Simulation summary

Crystal; Space group; System; Method; Remark; Result
rhombohedral Mg2Au4AgAl(11-20) slab; R-3m, rhombohedral; 11.4 Å thick film; HSEsol; -; N(E) within ~0.2 eV of EF 0.262 states/eV per atom
monoclinic Sr2Ir2Si(100) slab; C2/c, monoclinic; 9.6 Å thick film; DFT-PBEsol; -; N(E) within ~0.2 eV of EF 0.722 states/eV per atom
monoclinic In2Te3 (indium(III) telluride); C2/m, monoclinic; freestanding sheet, 2 monolayers; HSE06+D3; -; EA 3.90 eV
Zr2VN2; C2/m; (110) surface, 4.1 Å film; BEEF-vdW; doubtful: it includes the strain energy of another functional's geometry; specific surface energy 2.42 J/m2
BaCu2Si; P63/mmc; (10-10) surface, 3.6 Å film; DFT-HSE06; doubtful: it includes the strain energy of another functional's geometry; specific surface energy 0.99 J/m2
rhombohedral Pd3NiSe6; R3, rhombohedral; Br_Se (site 1 of 2), 1 out of 24; optB88-vdW; doubtful: it includes the strain energy of another functional's geometry; substitution energy E_sub -0.53 eV
orthorhombic Bi3AsS6; Cmc21, orthorhombic; Te_S (next to 1 As and 3 Bi), 1 out of 24; BLYP; doubtful: it includes the strain energy of another functional's geometry; substitution energy E_sub 0.19 eV
monoclinic LiBaPO4 (lithium barium phosphate); Cc, monoclinic; As_P, 1 out of 6; optB88-vdW; doubtful: it includes the strain energy of another functional's geometry; substitution energy E_sub 4.67 eV
sulphotsumoite (Bi3Te2S); -; Br_S, 1 out of 6; mBEEF; doubtful: it includes the strain energy of another functional's geometry; substitution energy E_sub -0.36 eV
orthorhombic V11Ru; Immm, orthorhombic; -; PET-MAD-S 1.6 (machine-learned potential); -; "G_VRH 41.46 GPa; Young's modulus (Voigt–Reuss–Hill average) 113.5 GPa; Poisson's ratio νH in the Hill approximation 0.369; polycrystalline longitudinal elastic wave velocity vl 5.402 km/s; transverse acoustic velocity vT in polycrystalline form 2.461 km/s; Debye temperature from elastic constants 348.0 K"
Sr2ZrMnO6; Fm-3m; -; DD-RSH-CAM; not the ground state; maximum local spin moment 3.148 Bohr magnetons
orthorhombic SrSnO3; Pnma; P substituting for O (5-fold site), 1 in 24; DFT-HSE06; -; substitution energy E_sub 7.16 eV